Simulation summary

- SiH₄* + Cl* → SiH₃* + HCl* over Mo(110) at an Cl precoverage of 8.9 per nm², 1.12 nm² of surface per periodic cell: RPBE//rev-vdW-DF2 (remark: an adsorbed state may be short-lived; it may split as it lands; a lower path, on which other bonds change too, may exist; only an estimate, as no saddle converged) activation barrier from the separately adsorbed reactants 2.55 eV
- elementary step cyclo[C(CHCH₂)CHCHCHCH]* + O* -> cyclo[C(CHCH)CHCHCHCH]* + OH* on the Ru(10-11) surface: r2SCAN+rVV10//rev-vdW-DF2 (remark: the same calculation in rev-vdW-DF2 missed its lab check) activation barrier from the separately adsorbed reactants 1.31 eV